Computed values

1. HfZrO4 (HZO) (space group #7), tantalum–lanthanum complex (TaHf–LaHf), polar orthorhombic phase, Hf and Zr in alternate (001) planes, charge -1, spin 1/2, about C1 symmetry, nucleus: Zr with 7 O at 2.04 to 2.26 Å, 3.45 Å from the atom with the most spin: DD-PBE0 on HSE06 geometries (remark: not checked against measurements; the sign means little, as η is near 1) quadrupole interaction constant eQV_zz/h for zirconium-91 18.8 MHz
2. zircon-type ZrSiO4, silicon–oxygen divacancy (VSi–VO), charge -1, spin 1/2, about C1 symmetry, nucleus: Zr with 8 O at 2.00 to 2.40 Å, 2.15 Å from the atom with the most spin: PBEsol on HSE06 geometries (remark: this charge is never the stable one) quadrupole interaction constant eQV_zz/h for zirconium-91 13.3 MHz, ∫(ρ↑ − ρ↓) dV over the atom's Voronoi cell -0.007 electrons
3. monoclinic zirconia (space group #14), lanthanum dopant on a zirconium site (LaZr), charge +2, spin 3/2, about C1 symmetry, nucleus: Zr with 7 O at 2.03 to 2.33 Å, 9.43 Å from the atom with the most spin: HSE06 (remark: a lower, rearranged state exists) quadrupole interaction constant eQV_zz/h for zirconium-91 25.8 MHz, asymmetry parameter of the electric-field-gradient (EFG) tensor 0.85, ∫(ρ↑ − ρ↓) dV over the atom's Voronoi cell 0.005 electrons, integrated s spin density inside the atomic PAW sphere 0.001 electrons, net p-electron spin within the atom's projector augmented-wave sphere 0.002 electrons, d-orbital spin population in the atom's PAW sphere 0.001 electrons
4. baddeleyite-type hafnium oxide, zirconium–zirconium complex (ZrHf–ZrHf), charge -1, spin 1/2, about C1 symmetry, nucleus: Zr with 7 O at 2.10 to 2.27 Å, part of the defect, 3.29 Å from the atom with the most spin: PBEsol on HSE06 geometries (remark: not checked against measurements) quadrupole interaction constant eQV_zz/h for zirconium-91 -17.4 MHz